At the revTPSS level, a sheet of Ge2Bi2S5 (on the lattice of Ge2Bi2Se5) shows an ionisation energy of 5.99 eV.
According to DFT-HSE06, a 2D sheet of Hf$_3$TiS$_8$ (+3% biaxial strain in its plane) has an ionisation energy of 7.11 eV.
At the MVS level, a 2D sheet of TaReS$_2$Se$_2$ (remark: doubtful) shows an ionisation energy of 6.15 eV.
At the HSE06@PBE level, a sheet of SnS2 (+1% biaxial strain in its plane) shows an ionisation energy of 7.44 eV.
According to rSCAN, a 2D sheet of BiOI has an ionisation energy of 6.63 eV.
According to HSE06@PBE, a 2D sheet of InTe (on the lattice of InSe) has an ionisation energy of 5.24 eV.
According to DFT-PBEsol, a 2D sheet of Mo$_2$S$_2$SeTe (+1.6% biaxial strain in its plane) (remark: doubtful) has an ionisation energy of 5.71 eV.
According to DFT (LDA), a 2D sheet of SnO has an ionisation energy of 5.77 eV.
According to DFT-PBEsol, a sheet of SnGeS3 (+2% biaxial strain in its plane) has an ionisation energy of 5.62 eV.
According to DFT-PBEsol, a 2D sheet of Sn$_2$GeSe$_6$ (-1% biaxial strain in its plane) has an ionisation energy of 5.67 eV.
At the DFT-r2SCAN level, a 2D sheet of ZrSnSSe$_3$ (-1% uniaxial strain in its plane, at right angles to a shortest lattice vector) (remark: doubtful) shows an ionisation energy of 6.24 eV.
At the DFT-r2SCAN level, a sheet of In2SeS (remark: doubtful) shows an ionisation energy of 6.33 eV.
According to DFT-r2SCAN, a 2D sheet of VBr$_3$ (on the lattice of VCl3) has an ionisation energy of 6.03 eV.
According to DFT-PBEsol, a 2D sheet of HfO$_2$ has an ionisation energy of 7.95 eV.
According to DFT-r2SCAN, a 2D sheet of PbFI (+2% uniaxial strain in its plane, at right angles to a shortest lattice vector) has an ionisation energy of 6.84 eV.
At the DFT-r2SCAN level, a sheet of WMoO6 (+1.6% biaxial strain in its plane) (remark: doubtful) shows an ionisation energy of 8.61 eV.
According to HSE06@PBE, a 2D sheet of SnSSe (remark: doubtful) has an ionisation energy of 6.88 eV.
At the DFT (LDA) level, a 2D sheet of InGa$_2$TeSe$_2$ (+3% uniaxial strain in its plane, at right angles to a shortest lattice vector) (remark: doubtful) shows an ionisation energy of 5.23 eV.
According to DFT-r2SCAN, a 2D sheet of B$_2$NP (on the lattice of B2NAs) has an ionisation energy of 5.71 eV.
At the optB88-vdW level, a 2D sheet of PtO$_2$ (on the lattice of SnO2) shows an ionisation energy of 7.37 eV.
At the DFT-HSE06 level, a 2D sheet of Sn$_2$HfS$_6$ (on the lattice of Sn2PtS6) shows an ionisation energy of 7.25 eV.
At the DFT-r2SCAN level, a sheet of PuCl3 shows an ionisation energy of 5.95 eV.
According to DFT-HSE06, a 2D sheet of ScGeBiTe$_4$ (+1.5% biaxial strain in its plane) (remark: doubtful) has an ionisation energy of 6.26 eV.
At the DFT-r2SCAN level, a 2D sheet of InSiTe$_3$ (-3% biaxial strain in its plane) shows an ionisation energy of 5.27 eV.